Computed values

formula, space group, theory, volume [Å³/atom]
NbVO4F2, P21/c, r2SCAN+rVV10, 15.2